| Formula | System | Theory | Shortest interfacial C-Ru bond, adsorbate C to substrate Ru [Å] | Shortest interfacial H-Ru bond, adsorbate H to substrate Ru [Å] | Largest change in d(C–C) from the free to the adsorbed molecule [Å] | Largest adsorption-induced change in C-H bond length [Å] |
|---|---|---|---|---|---|---|
| C2H4 adsorbed on bare Ru(0001) | coverage 0.99 per nm², intact | r2SCAN+rVV10 | 2.18 | 1.96 | 0.125 | 0.056 |